Computed values

| Crystal | Symmetry | Method | Bulk modulus [GPa] |
|---|---|---|---|
| tetragonal Ga1 Ge1 Rh2 Y1 | I4mm | r²SCAN | 139 |